alpha-gallium(III) nitride, nitrogen-site chlorine (Cl_N), 5.56% Cl substitution; WC; total spin moment per cell: 0.000 Bohr magnetons; maximum site-projected spin moment: 0.000 Bohr magnetons
Sc2Co3Ga (P63/mmc), (10-10) surface, 4.3 Å film; r2SCAN+rVV10; WF: 3.47 eV
orthorhombic CaAs₂ (Pnma, No. 62), (010) facet, 9.4 Å thin film; DFT (r2SCAN); calculated bandgap energy: 1.02 eV
cubic TiTaW₂ (F4̄3m, No. 216), neutral vacant tungsten site (Va_W) (next to 4 Ta and 4 W), 32-site supercell; BEEF-vdW; density of electronic states g(E) within roughly 0.4 eV on either side of the Fermi level: 1.027 states/eV per atom